hexagonal Au₃In (space group P6₃/mmc)
functional: r2SCAN
N(E) within ~0.2 eV of EF: 0.321 states/eV per atom